Calculated properties

1. VWN2 (Pmm2): SevenNet-l3i5 (machine-learned potential) cell volume per atom 10 Å^3/atom
2. NbW$_{3}$S$_{8}$ (P$\bar{6}$m2): LDA (remark: doubtful: it includes the strain energy of another functional's geometry) formation energy from the elements -1.1 eV per atom
3. MnTe2 (Pa-3): GGA-PBEsol average nearest-neighbor distance 2.687 Å, unit-cell parameter a 6.530 Å, ⟨d$_{NN}$⟩ (Te site, 4-fold coordination) 2.790 Å
4. In$_{6}$PAs$_{2}$Sb$_{3}$ (Cm), -0.5% equibiaxial strain in (100): r²SCAN unit-cell parameter a 5.894 Å, lattice constant b 5.831 Å, lattice parameter c 18.19 Å, ρ 6.559 g/cm³, average nearest-neighbor distance 2.773 Å, shortest In nearest-neighbour distance 2.644 Å
5. Pd$_{8}$In$_{3}$Bi (P$\bar{6}$m2): GGA-PBE cell volume per atom 18 Å^3/atom
6. B2 ScCd (Pm$\bar{3}$m): r²SCAN density of states N(E) averaged over approximately E$_{F}$ ± 0.2 eV 0.835 states/eV per atom, mean Fermi velocity ⟨v$_{F}$⟩ 4.156 10⁵ m/s, G$_{VRH}$ 37.03 GPa, aggregate Young's modulus Y (VRH) 95.03 GPa, C$_{11}$ 95.05 GPa, C$_{12}$ 62.08 GPa
7. Li$_{4}$Ga$_{4}$SSe$_{7}$ (P3m1): MACE-MPA-0 (machine-learned potential) (remark: doubtful: it includes the strain energy of another functional's geometry) formation energy from the elements -0.7 eV per atom
8. WMoN2 (C2/c): PET-MAD-S 1.6 (machine-learned potential) (remark: doubtful: the cells may differ in a second way, such as a distortion that only some of them made, so their differences needn't come from the stated change) cell volume per atom 10 Å^3/atom
9. Pb2ZrTiO6 (P4/mmm): GGA-PBEsol (remark: without LO-TO splitting) highest Γ-point phonon frequency 741 cm^-1
10. TiOsP (P$\bar{6}$2m), (10$\bar{1}$0) biaxial strain, ε$_{∥}$ = -3%, ε$_{⊥}$ = 0: rSCAN (remark: doubtful: the average over energy may be far from the value at the Fermi level itself, and can even change the other way) density of states N(E) averaged over approximately E$_{F}$ ± 0.2 eV 0.640 states/eV per atom
11. TiSSe, sheet: MACE-MPA-0 (machine-learned potential) formation energy from the elements -1.2 eV per atom
12. MnCoNi$_{2}$ (Pmmm), -2.4% equibiaxial strain in (001): LDA (remark: not the ground state; doubtful) cell volume per atom 10 Å^3/atom